According to LDA, Hf₃TaS₂Te₅Se (space group Pm) (remark: doubtful: it includes the strain energy of another functional's geometry) has an E_mix (ref. Hf₃TaS₂Se₆ and Hf₃TaS₂Te₆, both P2/m) of 7.168 meV per atom.
At the OFR2 level, Hf₃TaS₂Te₃Se₃ (space group Pm) (remark: doubtful: it includes the strain energy of another functional's geometry) shows an E_mix (ref. Hf₃TaS₂Se₆ and Hf₃TaS₂Te₆, both P2/m) of 9.384 meV per atom.